low-cristobalite SiO₂(101) (single-silanol coverage: 4.9 nm⁻²), band of the antisymmetric C-H stretch of CH2 bonded to two C (mixed with the C-H stretch of CH bonded to two C and Ir; 3 modes per cell) at the reacting site after the step O-H* + Ir(EtCp)(cod) → O-Ir(cod)* + EtCpH (cod = 1,5-cyclooctadiene), computational cell 1.6 nm² in area | r²SCAN+rVV10 (remark: the product may have lower forms) | mean length of the stretching bonds 1.094 Å | Cartesian force constant between the bond's two atoms (along the bond) 29.5 eV/Å² | share of the named motion in the band 76 %